Relaxed structures from a DFT study of an O vacancy near the interface of Al2O3 on Ge(001)

They can include metastable forms and reference structures, such as a clean host or a free molecule. Learned potentials proposed many of the starting structures, and made any amorphous part.

A periodic cell (Al52Ge96H4O89), relaxed in r2SCAN:
241
Lattice="11.3521 0 0 0 11.3521 0 0.9681 0.4424 29.8057" pbc="T T T"
O 8.519 8.734 0.071
Ge 5.001 10.57 0.405
Ge 2.048 1.958 0.515
Ge 4.388 4.231 0.486
Ge 7.463 1.417 0.674
Ge 10.57 4.869 0.718
Ge 1.056 6.528 0.808
Ge 7.446 7.436 0.823
Ge 9.87 9.7 0.872
Ge 3.329 0.304 1.883
Ge 5.953 2.917 1.912
Ge 0.264 3.018 1.905
Ge 3.048 5.719 1.962
Ge 5.799 8.784 1.957
Ge 8.819 5.834 2.092
Ge 0.212 8.449 2.076
Ge 8.742 0.046 2.179
Ge 1.719 10.101 3.216
Ge 4.434 7.24 3.327
Ge 10.246 1.534 3.381
Ge 7.305 4.391 3.366
Ge 4.602 1.579 3.496
Ge 1.72 4.283 3.462
Ge 7.295 9.983 3.529
Ge 10.15 7.207 3.619
Ge 0.31 0.101 4.771
Ge 8.753 2.945 4.779
Ge 5.886 5.824 4.776
Ge 3.037 8.654 4.759
Ge 5.933 0.1 4.905
Ge 3.113 2.914 4.902
Ge 0.267 5.714 4.871
Ge 8.72 8.617 4.963
Ge 1.647 7.21 6.239
Ge 4.462 10.022 6.239
Ge 1.678 1.479 6.273
Ge 7.361 1.533 6.274
Ge 10.164 4.323 6.252
Ge 4.507 4.396 6.257
Ge 7.292 7.169 6.295
Ge 10.19 10.07 6.257
Ge 5.91 2.946 7.675
Ge 11.567 2.892 7.658
Ge 8.737 5.736 7.666
Ge 3.065 5.788 7.67
Ge 5.869 8.609 7.668
Ge 11.563 8.6 7.671
Ge 3.067 11.41 7.688
Ge 8.762 11.463 7.699
Ge 4.473 1.499 9.097
Ge 10.167 1.513 9.122
Ge 1.637 4.318 9.07
Ge 7.339 4.335 9.1
Ge 4.47 7.204 9.092
Ge 10.139 7.155 9.102
Ge 1.626 10.012 9.087
Ge 7.287 10.027 9.095
Ge 3.009 2.87 10.523
Ge 8.723 2.904 10.53
Ge 11.566 5.702 10.512
Ge 5.898 5.767 10.46
Ge 3.021 8.589 10.491
Ge 8.699 8.584 10.501
Ge 11.59 11.442 10.506
Ge 5.872 11.446 10.55
Ge 4.476 4.337 11.826
Ge 1.641 7.143 11.9
Ge 7.265 7.162 11.934
Ge 4.354 10.036 11.938
Ge 10.14 10.032 11.86
Ge 1.588 1.458 12.035
Ge 7.304 1.514 11.974
Ge 10.179 4.247 11.973
Ge 11.555 8.599 13.229
Ge 5.815 2.965 13.318
Ge 3.06 5.674 13.271
Ge 8.729 5.699 13.291
Ge 5.763 8.598 13.291
Ge 8.777 11.429 13.331
Ge 11.495 2.791 13.533
Ge 2.97 11.39 13.511
Ge 10.149 7.197 14.615
Ge 7.181 10.085 14.592
Ge 4.4 7.124 14.737
Ge 4.445 1.55 14.809
Ge 1.792 4.195 14.757
Ge 7.374 4.261 14.75
Ge 1.359 9.929 14.921
Ge 9.906 1.433 15.099
Ge 11.724 5.826 15.851
Ge 8.519 8.552 15.872
Ge 6.293 0.518 15.977
Ge 6.237 6.035 15.974
Ge 2.749 8.318 16.14
Ge 7.887 2.437 16.371
Ge 2.818 2.539 16.371
Ge 10.856 10.813 16.539
O 7.477 7.247 16.634
O 1.428 7.059 16.843
H 10.973 5.198 17.039
O 9.268 9.587 17.195
O 6.429 3.165 17.406
O 3.652 9.064 17.417
H 5.825 11.446 17.356
O 3.629 3.553 17.731
O 5.817 5.86 17.725
O 8.761 2.326 18.043
O 6.589 9.183 18.149
O 11.608 10.879 18.091
Al 5.274 4.237 18.423
Al 6.662 7.355 18.51
Al 1.031 6.797 18.609
Al 4.861 9.208 18.631
Al 1.983 3.357 18.653
O 1.793 5.194 18.888
Al 8.411 9.404 18.935
Al 7.118 2.449 18.995
O 11.533 3.122 18.982
O 5.836 1.329 19.25
O 10.8 6.229 19.345
O 8.226 7.603 19.307
O 1.352 8.332 19.272
Al 9.956 2.256 19.509
Al 11.757 9.767 19.461
O 5.158 7.735 19.565
O 6.667 3.987 19.745
O 10.093 9.173 19.789
O 4.433 4.838 19.871
O 4.522 10.422 19.88
O 7.78 10.688 20.007
Al 11.275 4.624 20.077
Al 6.087 11.322 20.206
O 8.185 1.917 20.348
O 2.552 3.123 20.313
Al 9.824 7.453 20.314
Al 2.797 5.022 20.436
O 10.339 0.729 20.546
O 9.85 3.754 20.68
O 1.422 10.74 20.695
Al 3.173 10.523 21.066
Al 5.697 4.457 21.157
O 3.046 6.653 21.166
Al 8.615 0.34 21.337
O 1.111 5.068 21.333
Al 4.632 7.565 21.274
Al 8.483 3.141 21.612
Al 11.681 0.486 21.666
O 5.725 6.158 21.706
O 11.202 7.465 21.714
O 8.821 6.995 21.792
Al 2.795 2.432 21.912
Al 1.447 6.73 21.943
O 3.52 0.695 22.002
O 3.589 9.059 21.999
O 6.325 11.531 21.984
O 4.649 3.327 22.097
O 6.299 8.538 22.102
O 1.032 1.93 22.347
O 7.343 4.242 22.343
Al 7.133 7.003 22.294
O 8.882 1.686 22.578
O 8.559 10.355 22.66
Al 10.078 7.134 23.049
Al 4.972 0.629 23.06
Al 6.815 9.895 23.111
O 11.32 10.916 23.156
O 2.639 3.286 23.531
O 1.716 6.817 23.617
Al 4.364 3.481 23.843
Al 3.897 9.104 23.763
O 5.166 10.406 23.869
O 7.462 6.464 23.954
Al 9.805 10.271 23.975
Al 0.951 2.719 24.075
Al 7.169 4.609 24.102
O 10.417 5.803 24.215
O 10.028 8.475 24.182
O 4.872 1.838 24.329
Al 8.909 1.852 24.294
O 10.337 2.913 24.44
O 4.48 7.624 24.373
O 5.364 4.804 24.536
O 7.413 2.78 24.567
O 2.627 10.042 24.646
Al 1.086 10.937 24.573
Al 0.807 5.956 24.724
O 7.179 9.134 24.833
O 9.054 11.58 24.997
O 1.355 1.255 25.075
O 0.911 4.271 25.189
Al 9.973 4.423 25.396
Al 4.929 6.368 25.438
Al 7.682 7.485 25.381
O 11.244 10.085 25.584
O 8.194 4.729 25.679
Al 10.745 8.272 25.947
Al 5.202 1.473 26.073
O 12.033 6.988 26.158
O 6.608 11.738 26.19
Al 7.333 3.254 26.326
Al 6.449 9.98 26.273
O 9.081 7.642 26.419
Al 3.271 10.154 26.377
O 3.749 0.586 26.48
O 6.368 6.9 26.468
O 2.786 3.108 26.672
O 3.789 5.893 26.711
Al 8.419 11.684 26.739
Al 2.154 1.45 26.801
O 5.686 2.991 26.819
O 8.538 2.157 26.91
Al 0.937 3.852 26.968
O 2.777 8.516 26.972
O 4.905 9.6 26.95
O 10.478 4.071 27.054
O 1.712 10.972 27.237
Al 2.158 6.843 27.277
O 7.943 9.962 27.326
Al 11.283 10.584 27.443
O 11.955 2.182 27.507
Al 3.487 4.365 27.619
O 10.004 11.754 27.588
O 10.735 8.92 27.661
Al 10.158 2.288 27.776
O 1.8 5.101 27.877
Al 9.005 8.665 27.959
Al 6.402 6.823 28.276
Al 3.891 8.613 28.449
H 5.543 10.538 28.847
O 6.219 5.188 28.871
O 8.01 7.444 28.89
O 2.624 1.355 28.971
O 2.552 7.333 28.982
Al 2.143 11.032 29.008
H 10.96 5.046 29.147
O 5.262 7.793 29.074
O 11.779 10.796 29.32
O 9.603 2.603 29.438
O 3.955 3.766 29.368
O 3.313 9.921 29.469
O 7.306 0.743 29.649

A periodic cell (Al52Ge96H4O89, charge -1, net moment 1 μB), relaxed in r2SCAN:
241
Lattice="11.3521 0 0 0 11.3521 0 0.9681 0.4424 29.8057" pbc="T T T"
O 8.518 8.769 0.083
Ge 5.025 10.573 0.425
Ge 2.072 1.968 0.514
Ge 4.405 4.238 0.478
Ge 7.492 1.418 0.697
Ge 10.592 4.874 0.722
Ge 1.072 6.536 0.809
Ge 7.464 7.456 0.829
Ge 9.883 9.719 0.877
Ge 3.353 0.315 1.886
Ge 5.977 2.93 1.91
Ge 0.292 3.025 1.903
Ge 3.073 5.73 1.954
Ge 5.825 8.793 1.979
Ge 8.845 5.849 2.09
Ge 0.237 8.464 2.068
Ge 8.769 0.054 2.204
Ge 1.754 10.108 3.212
Ge 4.463 7.242 3.33
Ge 10.286 1.543 3.384
Ge 7.338 4.4 3.363
Ge 4.637 1.585 3.496
Ge 1.753 4.29 3.457
Ge 7.329 9.984 3.547
Ge 10.185 7.217 3.617
Ge 0.355 0.111 4.766
Ge 8.795 2.955 4.776
Ge 5.924 5.832 4.774
Ge 3.074 8.662 4.758
Ge 5.973 0.112 4.912
Ge 3.152 2.924 4.898
Ge 0.306 5.725 4.867
Ge 8.762 8.622 4.973
Ge 1.691 7.218 6.237
Ge 4.508 10.025 6.24
Ge 10.244 10.083 6.247
Ge 1.727 1.484 6.273
Ge 7.412 1.543 6.274
Ge 10.21 4.328 6.251
Ge 4.548 4.404 6.251
Ge 7.334 7.168 6.297
Ge 8.824 0.119 7.691
Ge 0.27 2.901 7.66
Ge 5.958 2.96 7.663
Ge 8.784 5.737 7.664
Ge 3.114 5.798 7.667
Ge 0.259 8.615 7.661
Ge 5.919 8.615 7.671
Ge 3.121 11.417 7.688
Ge 4.543 1.505 9.085
Ge 10.227 1.518 9.125
Ge 1.696 4.327 9.072
Ge 7.384 4.34 9.099
Ge 4.521 7.206 9.095
Ge 10.191 7.168 9.082
Ge 1.683 10.015 9.082
Ge 7.363 10.027 9.083
Ge 3.087 2.878 10.513
Ge 8.77 2.908 10.523
Ge 11.614 5.726 10.491
Ge 5.959 5.781 10.47
Ge 3.076 8.595 10.493
Ge 8.756 8.573 10.499
Ge 11.657 11.443 10.507
Ge 5.963 11.455 10.523
Ge 4.558 4.332 11.835
Ge 10.21 10.012 11.846
Ge 10.202 4.297 11.932
Ge 1.682 7.151 11.902
Ge 4.457 10.048 11.888
Ge 1.682 1.462 12.019
Ge 7.385 1.502 11.987
Ge 7.327 7.165 11.963
Ge 3.12 5.678 13.249
Ge 5.908 2.964 13.339
Ge 8.766 5.688 13.343
Ge 5.835 8.633 13.294
Ge 11.608 8.604 13.256
Ge 8.858 11.387 13.328
Ge 11.552 2.849 13.42
Ge 3.128 11.402 13.464
Ge 7.254 10.088 14.644
Ge 1.813 4.198 14.698
Ge 4.479 7.11 14.705
Ge 10.166 7.222 14.656
Ge 4.535 1.581 14.835
Ge 7.452 4.196 14.846
Ge 1.556 9.952 14.841
Ge 10.243 1.308 14.97
Ge 11.761 5.824 15.835
Ge 6.443 0.612 15.991
Ge 6.256 5.978 15.98
Ge 8.505 8.509 15.981
Ge 2.796 8.276 16.113
Ge 8.339 2.279 16.165
Ge 2.677 2.415 16.246
Ge 11.091 10.714 16.421
O 7.461 7.163 16.689
O 1.456 7.05 16.842
H 11.043 5.158 17.028
O 3.581 9.066 17.433
O 9.107 9.431 17.354
H 6.089 11.566 17.415
O 6.202 3.312 17.53
O 3.359 3.534 17.627
O 5.604 5.917 17.675
O 8.762 2.443 17.922
O 11.627 10.852 18.07
Al 4.937 4.27 18.198
O 6.475 9.127 18.155
Al 6.56 7.326 18.53
Al 1.008 6.788 18.615
Al 1.882 3.388 18.679
Al 4.775 9.179 18.66
Al 7.027 2.508 18.895
O 1.824 5.221 18.908
O 11.487 3.134 18.971
Al 8.314 9.334 18.979
O 5.777 1.359 19.28
O 10.765 6.21 19.349
O 1.302 8.315 19.298
O 8.112 7.544 19.384
Al 9.908 2.236 19.486
Al 11.692 9.749 19.458
O 5.057 7.707 19.598
O 4.489 4.725 19.824
O 10.036 9.139 19.839
O 4.458 10.422 19.883
O 7.682 10.618 20.038
O 8.229 1.782 20.123
O 6.965 3.848 20.109
Al 11.182 4.612 20.119
Al 6.025 11.33 20.204
O 2.53 3.106 20.3
Al 9.766 7.422 20.335
Al 2.823 4.98 20.442
O 10.342 0.698 20.548
O 9.768 3.721 20.645
O 1.384 10.712 20.703
Al 3.127 10.511 21.074
Al 5.701 4.439 21.183
O 3.042 6.586 21.204
Al 8.595 0.345 21.262
O 1.079 5.016 21.328
Al 4.6 7.56 21.317
Al 8.197 3.212 21.352
Al 11.665 0.464 21.665
O 5.679 6.142 21.7
O 11.173 7.407 21.732
O 8.784 6.983 21.833
Al 2.746 2.431 21.919
O 3.454 0.689 22.02
Al 1.418 6.667 21.952
O 3.542 9.044 22.013
O 6.22 11.494 21.989
O 4.569 3.373 22.1
O 6.249 8.503 22.138
O 0.99 1.925 22.338
Al 7.093 6.956 22.322
O 8.628 1.761 22.441
O 7.318 4.301 22.466
O 8.515 10.383 22.643
Al 4.903 0.615 23.08
Al 10.046 7.13 23.071
Al 6.767 9.909 23.083
O 11.279 10.919 23.161
O 2.581 3.283 23.539
O 1.692 6.77 23.625
Al 4.307 3.505 23.849
Al 3.853 9.102 23.774
O 5.113 10.402 23.902
O 7.399 6.485 24.007
Al 9.745 10.291 23.961
Al 8.813 1.888 24.146
Al 0.887 2.714 24.059
Al 7.134 4.617 24.175
O 9.997 8.492 24.183
O 4.829 1.859 24.319
O 10.372 5.813 24.253
O 10.274 2.902 24.387
O 4.435 7.627 24.39
O 7.362 2.772 24.646
O 5.313 4.81 24.572
Al 1.042 10.937 24.573
Al 12.114 5.95 24.744
O 2.582 10.041 24.65
O 7.157 9.176 24.833
O 9.014 11.647 24.95
O 1.308 1.257 25.07
O 0.845 4.256 25.192
Al 9.938 4.394 25.391
Al 7.65 7.532 25.392
Al 4.914 6.383 25.452
O 11.211 10.093 25.593
O 8.168 4.726 25.731
Al 10.72 8.286 25.951
Al 5.169 1.506 26.061
O 6.574 0.422 26.186
O 12.013 6.998 26.169
Al 6.422 10.02 26.269
Al 7.301 3.256 26.39
O 9.052 7.678 26.427
Al 3.252 10.162 26.372
O 3.725 0.597 26.457
O 6.344 6.939 26.487
O 2.765 3.11 26.642
O 3.784 5.901 26.728
Al 8.399 11.733 26.71
Al 2.128 1.455 26.773
O 5.623 3.023 26.845
Al 0.92 3.846 26.971
O 2.77 8.518 26.968
O 4.888 9.624 26.969
O 8.464 2.171 27.058
O 10.453 4.042 27.053
O 1.7 10.98 27.235
Al 2.153 6.842 27.277
O 7.926 10.006 27.317
Al 11.27 10.596 27.438
O 10 0.42 27.543
O 11.955 2.181 27.526
Al 3.5 4.347 27.594
O 10.72 8.935 27.673
Al 10.146 2.287 27.798
O 1.796 5.093 27.866
Al 8.984 8.709 27.957
Al 6.397 6.85 28.288
Al 3.883 8.627 28.444
O 6.255 5.208 28.879
O 8.001 7.487 28.898
H 5.561 10.532 28.872
O 2.64 1.365 28.976
O 2.544 7.341 28.978
Al 2.136 11.052 29.003
O 5.245 7.802 29.09
H 10.979 5.053 29.152
O 11.768 10.827 29.316
O 3.97 3.776 29.358
O 9.676 2.577 29.493
O 3.295 9.93 29.468
O 7.334 0.739 29.68

A periodic cell (Al52Ge96H4O89), relaxed in r2SCAN:
241
Lattice="11.3521 0 0 0 11.3521 0 0.9681 0.4424 29.8057" pbc="T T T"
O 8.521 8.764 0.082
Ge 5.038 10.578 0.422
Ge 2.068 1.965 0.51
Ge 4.405 4.237 0.473
Ge 7.49 1.425 0.697
Ge 10.601 4.885 0.726
Ge 1.079 6.546 0.811
Ge 7.469 7.455 0.839
Ge 9.882 9.719 0.88
Ge 3.367 0.325 1.876
Ge 5.986 2.942 1.908
Ge 0.306 3.039 1.902
Ge 3.09 5.749 1.943
Ge 5.844 8.809 1.982
Ge 8.863 5.862 2.097
Ge 0.253 8.48 2.064
Ge 8.782 0.07 2.197
Ge 1.777 10.125 3.202
Ge 4.483 7.257 3.324
Ge 10.304 1.56 3.375
Ge 1.776 4.309 3.447
Ge 7.357 4.413 3.357
Ge 4.652 1.598 3.487
Ge 7.352 10.003 3.544
Ge 10.207 7.237 3.615
Ge 0.389 0.138 4.749
Ge 3.103 8.686 4.749
Ge 8.823 2.978 4.768
Ge 5.955 5.857 4.764
Ge 6.001 0.138 4.902
Ge 3.182 2.951 4.886
Ge 0.338 5.75 4.857
Ge 8.796 8.653 4.967
Ge 4.584 4.429 6.234
Ge 10.243 4.357 6.238
Ge 1.724 7.246 6.224
Ge 4.543 10.051 6.228
Ge 10.287 10.118 6.228
Ge 1.761 1.514 6.258
Ge 7.445 1.568 6.261
Ge 7.37 7.199 6.285
Ge 0.314 2.94 7.642
Ge 6 2.994 7.647
Ge 3.157 5.83 7.644
Ge 0.303 8.656 7.642
Ge 8.874 0.154 7.67
Ge 8.832 5.782 7.651
Ge 5.967 8.653 7.659
Ge 3.169 11.457 7.671
Ge 4.597 1.539 9.075
Ge 10.273 1.562 9.102
Ge 1.742 4.37 9.052
Ge 7.428 4.381 9.073
Ge 4.567 7.238 9.068
Ge 10.239 7.223 9.064
Ge 1.734 10.056 9.058
Ge 7.428 10.063 9.062
Ge 6.016 5.83 10.447
Ge 3.133 2.917 10.492
Ge 8.835 2.976 10.494
Ge 11.675 5.792 10.461
Ge 3.144 8.645 10.459
Ge 8.812 8.62 10.495
Ge 0.356 11.488 10.476
Ge 6.046 11.5 10.499
Ge 4.612 4.375 11.805
Ge 4.56 10.073 11.843
Ge 10.274 10.066 11.828
Ge 10.268 4.376 11.895
Ge 1.74 7.227 11.875
Ge 1.734 1.506 11.995
Ge 7.472 1.563 11.963
Ge 7.381 7.201 11.953
Ge 3.233 5.789 13.207
Ge 11.698 8.694 13.248
Ge 6.003 3.049 13.308
Ge 8.827 5.738 13.331
Ge 5.897 8.658 13.295
Ge 8.973 11.483 13.318
Ge 11.541 2.854 13.383
Ge 3.152 11.364 13.384
Ge 1.747 4.393 14.548
Ge 10.204 7.326 14.612
Ge 7.357 10.146 14.565
Ge 4.694 1.484 14.68
Ge 4.534 7.167 14.771
Ge 7.543 4.235 14.871
Ge 1.571 10.088 14.869
Ge 10.409 1.296 15.041
Ge 3.003 2.769 15.84
Ge 11.734 5.92 15.828
Ge 6.538 0.596 15.959
Ge 6.367 6.045 16.017
Ge 8.576 8.62 15.952
Ge 8.43 2.255 16.135
Ge 2.781 8.347 16.099
Ge 11.002 10.578 16.503
O 7.501 7.327 16.648
O 1.451 7.08 16.85
H 11.042 5.168 16.98
O 2.418 2.448 17.42
O 9.096 9.509 17.393
H 6.106 11.607 17.376
O 6.116 3.259 17.528
O 3.526 9.092 17.465
O 5.91 5.984 17.799
O 8.692 2.326 17.964
O 11.677 10.758 18.106
O 6.431 9.244 18.205
Al 5.638 4.465 18.635
Al 1.021 6.702 18.605
Al 6.606 7.49 18.559
Al 1.671 3.234 18.746
Al 4.719 9.206 18.68
Al 6.982 2.334 18.826
O 1.847 5.085 18.754
Al 8.405 9.394 19.039
O 11.306 3.118 19.06
O 5.764 1.183 19.186
O 10.735 6.183 19.325
O 8.143 7.617 19.398
O 1.311 8.198 19.374
Al 11.748 9.673 19.487
Al 9.784 2.213 19.551
O 5.05 7.727 19.597
O 4.439 4.721 19.837
O 10.078 9.139 19.878
O 4.406 10.39 19.95
O 6.778 3.894 19.968
O 7.705 10.614 20.1
O 8.082 1.81 20.209
Al 11.027 4.604 20.153
Al 6.008 11.232 20.222
O 2.483 3.064 20.297
Al 2.76 4.934 20.348
Al 9.774 7.421 20.351
O 10.24 0.722 20.594
O 9.606 3.758 20.693
O 1.342 10.686 20.739
O 2.998 6.539 21.133
Al 3.081 10.492 21.128
O 1.024 5.011 21.224
Al 5.606 4.431 21.288
Al 4.529 7.543 21.294
Al 8.512 0.336 21.359
Al 8.114 3.165 21.419
Al 11.599 0.447 21.673
O 5.637 6.156 21.708
O 11.127 7.368 21.733
O 8.743 6.953 21.824
Al 2.693 2.411 21.935
Al 1.387 6.644 21.901
O 3.486 8.997 22.032
O 6.213 11.514 21.993
O 3.414 0.672 22.054
O 4.492 3.329 22.127
O 6.227 8.529 22.133
O 0.932 1.913 22.336
Al 7.05 6.991 22.323
O 7.14 4.221 22.431
O 8.593 1.761 22.502
O 8.479 10.376 22.704
Al 4.88 0.612 23.089
Al 10.001 7.105 23.076
Al 6.741 9.891 23.134
O 11.241 10.908 23.174
O 2.519 3.264 23.551
O 1.678 6.7 23.574
Al 3.827 9.08 23.788
Al 4.236 3.476 23.892
O 5.086 10.39 23.893
O 7.373 6.451 23.987
Al 9.732 10.274 24.01
Al 0.835 2.695 24.077
Al 8.788 1.872 24.21
Al 7.074 4.592 24.178
O 10.345 5.791 24.243
O 9.967 8.467 24.185
O 4.802 1.843 24.338
O 10.243 2.892 24.409
O 4.418 7.607 24.391
O 5.262 4.793 24.57
Al 1.017 10.925 24.581
O 7.331 2.777 24.653
Al 12.096 5.931 24.725
O 2.556 10.029 24.652
O 7.125 9.14 24.853
O 8.989 11.63 24.987
O 1.28 1.243 25.075
O 12.159 4.246 25.198
Al 9.913 4.394 25.405
Al 7.631 7.49 25.398
Al 4.882 6.369 25.464
O 11.168 10.081 25.587
O 8.136 4.728 25.724
Al 10.699 8.264 25.953
Al 5.154 1.487 26.082
O 12.002 6.989 26.142
O 6.556 0.399 26.201
Al 6.41 9.994 26.296
Al 7.28 3.259 26.408
O 9.033 7.655 26.431
Al 3.226 10.155 26.379
O 3.703 0.586 26.467
O 6.324 6.908 26.487
O 2.749 3.11 26.634
O 3.753 5.892 26.732
Al 8.375 11.717 26.746
Al 2.108 1.453 26.779
O 5.609 3.007 26.854
O 8.454 2.166 27.04
Al 0.888 3.847 26.975
O 2.746 8.51 26.96
O 4.864 9.606 26.965
O 10.424 4.045 27.064
O 1.674 10.974 27.226
Al 2.13 6.837 27.275
O 7.913 9.984 27.333
Al 11.249 10.584 27.45
O 11.932 2.18 27.518
O 9.978 0.41 27.566
Al 3.465 4.345 27.607
O 10.71 8.915 27.668
Al 10.129 2.283 27.802
O 1.766 5.09 27.869
Al 8.976 8.688 27.969
Al 6.393 6.835 28.294
Al 3.872 8.616 28.436
O 6.255 5.19 28.868
O 7.996 7.473 28.91
H 5.559 10.525 28.88
O 2.618 1.367 28.97
O 2.539 7.335 28.971
Al 2.125 11.049 28.997
O 5.237 7.792 29.08
H 10.977 5.067 29.162
O 11.76 10.816 29.309
O 3.958 3.779 29.356
O 3.289 9.929 29.448
O 9.662 2.593 29.486
O 7.341 0.746 29.663

A periodic cell (Al52Ge96H4O89), relaxed in r2SCAN:
241
Lattice="11.3521 0 0 0 11.3521 0 0.9681 0.4424 29.8057" pbc="T T T"
O 8.516 8.762 0.088
Ge 5.024 10.559 0.425
Ge 2.072 1.961 0.514
Ge 4.405 4.231 0.475
Ge 7.49 1.409 0.7
Ge 10.594 4.861 0.723
Ge 1.074 6.527 0.81
Ge 7.464 7.446 0.824
Ge 9.882 9.71 0.877
Ge 3.354 0.303 1.885
Ge 5.976 2.92 1.912
Ge 0.295 3.015 1.908
Ge 3.076 5.72 1.956
Ge 5.827 8.78 1.98
Ge 8.846 5.838 2.088
Ge 0.237 8.454 2.07
Ge 8.771 0.044 2.208
Ge 1.76 10.096 3.214
Ge 4.47 7.228 3.332
Ge 10.292 1.529 3.387
Ge 7.344 4.387 3.363
Ge 4.639 1.57 3.497
Ge 1.758 4.277 3.46
Ge 7.333 9.97 3.548
Ge 10.187 7.204 3.617
Ge 0.364 0.099 4.773
Ge 8.803 2.943 4.776
Ge 5.932 5.818 4.777
Ge 3.082 8.649 4.76
Ge 5.979 0.098 4.912
Ge 3.156 2.908 4.902
Ge 0.312 5.712 4.867
Ge 8.766 8.607 4.975
Ge 4.556 4.386 6.248
Ge 1.7 7.202 6.235
Ge 4.519 10.008 6.242
Ge 10.255 10.065 6.244
Ge 1.736 1.47 6.288
Ge 7.422 1.527 6.27
Ge 10.219 4.314 6.254
Ge 7.343 7.152 6.306
Ge 0.279 2.895 7.67
Ge 5.97 2.945 7.659
Ge 8.797 5.72 7.673
Ge 3.126 5.783 7.663
Ge 0.27 8.597 7.659
Ge 5.928 8.6 7.679
Ge 3.138 11.395 7.698
Ge 8.84 11.456 7.686
Ge 4.568 1.489 9.086
Ge 10.238 1.5 9.126
Ge 1.71 4.328 9.08
Ge 7.391 4.318 9.101
Ge 4.531 7.179 9.099
Ge 10.208 7.154 9.087
Ge 1.698 9.983 9.084
Ge 7.388 10.012 9.078
Ge 3.109 2.87 10.501
Ge 8.777 2.886 10.525
Ge 11.637 5.735 10.513
Ge 5.976 5.764 10.477
Ge 3.083 8.556 10.504
Ge 8.772 8.556 10.503
Ge 6.007 11.447 10.522
Ge 11.676 11.421 10.498
Ge 4.571 4.312 11.839
Ge 4.508 10.01 11.842
Ge 10.229 9.999 11.843
Ge 10.202 4.297 11.913
Ge 1.711 1.448 11.988
Ge 7.418 1.483 12.02
Ge 1.692 7.147 11.97
Ge 7.348 7.145 11.969
Ge 3.153 5.645 13.287
Ge 5.858 8.613 13.293
Ge 11.601 8.634 13.316
Ge 11.543 2.828 13.362
Ge 5.934 2.963 13.35
Ge 8.787 5.678 13.357
Ge 3.193 11.368 13.382
Ge 8.907 11.352 13.36
Ge 1.752 4.171 14.677
Ge 4.51 7.092 14.722
Ge 10.171 7.209 14.693
Ge 7.302 10.03 14.655
Ge 4.628 1.467 14.796
Ge 1.687 9.985 14.807
Ge 7.472 4.182 14.861
Ge 10.309 1.349 14.959
Ge 11.764 5.812 15.866
Ge 6.518 0.545 16.014
Ge 6.27 5.951 16.013
Ge 8.531 8.488 16.04
Ge 2.733 2.353 16.092
Ge 2.828 8.268 16.121
Ge 8.374 2.258 16.17
Ge 0.799 0.323 16.408
O 7.46 7.132 16.732
O 1.49 7.035 16.824
H 11.069 5.153 17.071
O 3.58 9.109 17.422
O 9.09 9.456 17.355
O 6.126 3.261 17.503
H 6.124 11.6 17.452
O 3.218 3.306 17.624
O 5.572 5.877 17.682
O 8.743 2.465 17.925
O 11.792 11.046 17.998
O 6.454 9.129 18.144
Al 4.884 4.222 18.193
Al 6.56 7.335 18.544
Al 1.028 6.821 18.613
Al 4.766 9.183 18.665
Al 1.834 3.43 18.759
Al 6.994 2.497 18.884
O 1.87 5.25 18.889
O 11.453 3.169 18.958
Al 8.319 9.364 18.958
O 1.301 8.392 19.194
O 5.755 1.336 19.262
O 10.781 6.253 19.343
Al 11.715 9.849 19.345
O 8.12 7.583 19.391
Al 9.878 2.245 19.494
O 5.042 7.705 19.59
O 4.447 4.695 19.805
O 10.071 9.205 19.786
O 4.446 10.419 19.889
O 7.67 10.622 20.036
O 8.201 1.783 20.118
O 6.927 3.84 20.087
Al 11.122 4.655 20.137
Al 6.012 11.322 20.211
O 2.491 3.131 20.345
Al 9.789 7.494 20.328
O 10.332 0.719 20.532
Al 2.808 5.001 20.47
O 9.728 3.736 20.636
O 1.38 10.745 20.673
Al 3.111 10.522 21.076
Al 5.681 4.44 21.18
O 3.032 6.609 21.205
Al 8.579 0.344 21.263
Al 8.161 3.208 21.346
O 1.049 5.059 21.307
Al 4.601 7.581 21.322
Al 11.652 0.467 21.659
O 5.677 6.15 21.666
O 11.175 7.456 21.724
O 8.792 7.008 21.816
Al 2.728 2.432 21.948
O 3.445 0.697 22.026
Al 1.409 6.7 21.959
O 3.525 9.055 22.013
O 6.211 11.502 21.989
O 4.539 3.396 22.104
O 6.236 8.507 22.127
O 0.971 1.928 22.346
Al 7.095 6.961 22.301
O 8.617 1.766 22.433
O 7.282 4.299 22.448
O 8.506 10.384 22.638
Al 4.894 0.617 23.086
Al 10.044 7.145 23.064
Al 6.758 9.907 23.087
O 11.271 10.918 23.153
O 2.562 3.289 23.555
O 1.682 6.775 23.629
Al 3.839 9.106 23.777
Al 4.291 3.514 23.859
O 5.105 10.402 23.9
O 7.397 6.487 23.987
Al 9.738 10.295 23.96
Al 8.802 1.892 24.142
Al 0.864 2.716 24.071
Al 7.122 4.622 24.166
O 10.367 5.819 24.238
O 9.987 8.498 24.182
O 4.818 1.865 24.316
O 10.262 2.907 24.383
O 4.425 7.627 24.377
O 7.352 2.781 24.636
O 5.303 4.818 24.567
Al 1.031 10.94 24.571
Al 12.103 5.954 24.747
O 2.571 10.045 24.652
O 7.147 9.174 24.827
O 9.003 11.652 24.944
O 1.293 1.258 25.073
O 0.824 4.262 25.198
Al 9.931 4.401 25.389
Al 4.901 6.389 25.45
Al 7.643 7.528 25.383
O 11.197 10.099 25.589
O 8.159 4.734 25.72
Al 10.711 8.29 25.95
Al 5.159 1.509 26.061
O 6.564 0.423 26.179
O 12.002 7.001 26.17
Al 6.413 10.02 26.265
Al 7.292 3.263 26.383
O 9.043 7.678 26.421
Al 3.24 10.166 26.375
O 3.714 0.6 26.457
O 6.336 6.939 26.479
O 2.754 3.114 26.641
O 3.773 5.904 26.726
Al 8.388 11.736 26.706
Al 2.117 1.458 26.773
O 5.613 3.029 26.838
Al 0.907 3.851 26.977
O 2.761 8.52 26.971
O 4.879 9.625 26.966
O 8.452 2.176 27.052
O 10.439 4.044 27.055
O 1.689 10.982 27.235
Al 2.143 6.844 27.279
O 7.916 10.007 27.312
Al 11.259 10.6 27.437
O 9.988 0.424 27.541
O 11.944 2.185 27.529
Al 3.491 4.349 27.593
O 10.708 8.939 27.67
Al 10.134 2.289 27.796
O 1.788 5.096 27.871
Al 8.973 8.708 27.95
Al 6.391 6.848 28.283
Al 3.878 8.629 28.444
O 6.25 5.206 28.877
O 7.996 7.485 28.895
H 5.562 10.517 28.873
O 2.631 1.363 28.979
O 2.54 7.341 28.981
Al 2.127 11.05 29.002
O 5.24 7.801 29.087
H 10.977 5.034 29.157
O 11.759 10.825 29.317
O 3.966 3.772 29.361
O 9.667 2.574 29.494
O 3.289 9.931 29.47
O 7.332 0.727 29.688
